{"compound": "tetragonal TbCoAgB2 (terbium cobalt silver boride)", "space_group": "I-4m2, No. 119", "method": "DFT (r2SCAN)", "total magnetic moment per atom [μB/atom]": 1.50}
{"compound": "ZnSiN2", "space_group": "P3m1", "system": "at 4.5 GPa", "method": "DFT-PBE", "relative change in volume ΔV/V0 [%]": -2.491}
{"compound": "Hf3Ru3As2P", "space_group": "P-6", "method": "DFT-PBE", "remark": "doubtful: it includes the strain energy of another functional's geometry", "ΔHf [eV/atom]": -0.87}
{"compound": "CuPt-ordered Ga2PAs", "method": "PBE+D3(BJ)", "mean atomic volume [Å³ per atom]": 22.0}
{"compound": "orthorhombic TaTiSi2 (tantalum titanium silicide)", "space_group": "Cmmm, No. 65", "system": "-2% isotropic strain within the (001) plane", "method": "DFT-PBEsol", "longest center-to-vertex distance in the Ti coordination polyhedron [Å]": 2.884, "strain perpendicular to the (001) plane [%]": 2.076}
{"compound": "hexagonal ZnSe (zinc selenide)", "space_group": "P6_3mc, No. 186", "system": "using the ZnS cell parameters", "method": "LDA (VWN)", "computed direct band gap [eV]": 1.589, "measured": "unstrained ZnSe (wurtzite, P63mc): band gap = 2.8 eV (0 K, direct)"}
{"compound": "orthorhombic FeCl2 (iron chloride)", "space_group": "Pnn2, No. 34", "method": "optB88-vdW", "ΔHf [eV/atom]": -0.99, "measured": "FeCl2 (R-3m): formation enthalpy = -342 kJ/mol (298 K)"}
{"compound": "Be12Cr", "space_group": "I4/mmm", "method": "PET-OMat-S (machine-learned potential)", "ΔHf [eV/atom]": -0.08}
{"compound": "tetragonal Bi1 Cu1 O1 Se1", "space_group": "P4/nmm, No. 129", "system": "pressurized to 10 GPa", "method": "DFT (r2SCAN)", "mean atomic volume [Å³ per atom]": 15.8}
{"compound": "MnCo3Ni", "space_group": "R3m", "system": "at 4 GPa", "method": "AM05", "total magnetic moment per atom [μB/atom]": 0.75}
{"compound": "monoclinic Al2 As1 B4 N5", "space_group": "Cm, No. 8", "method": "r2SCAN+rVV10", "ΔHf [eV/atom]": -0.84}
{"compound": "tetragonal LiCoNiF6 (lithium cobalt nickel fluoride)", "space_group": "P4_2nm, No. 102", "method": "PBE+U", "cell length a [Å]": 4.646, "length of lattice vector c [Å]": 9.189}
{"compound": "rhombohedral Li2Co3TaO8 (lithium cobalt tantalum oxide)", "space_group": "R-3m, No. 166", "system": "+1% strain applied along the [0001] axis", "method": "PET-MAD-S 1.6 (machine-learned potential)", "mean atomic volume [Å³ per atom]": 9.7}
{"compound": "Co", "space_group": "Fm-3m", "method": "DFT-PBE", "cell length a [Å]": 3.528, "density ρ [g cm⁻³]": 8.911, "mean nearest-neighbor separation [Å]": 2.495, "minimum first-shell coordination distance d_min of Co [Å]": 2.495, "longest center-to-vertex distance in the Co coordination polyhedron [Å]": 2.495, "measured": "a = 3.552 Å (fcc, 298 K, metastable phase), density = 8.8 g/cm³ (fcc, 298 K)"}
{"compound": "trigonal Mg1 S1 Se1 Zn1", "space_group": "P3m1, No. 156", "system": "+2.4% isotropic strain within the (0001) plane", "method": "DFT-PBEsol", "lowest ω_opt(Γ) (< 0 if imaginary) [1/cm]": 69.22, "mean electronic dielectric constant ε∞": 5.569, "long-wavelength index of refraction (isotropic average)": 2.360}
{"compound": "Ba2BiSbS6", "space_group": "Fm-3m", "method": "PET-OMat-S (machine-learned potential)", "mean atomic volume [Å³ per atom]": 27.7}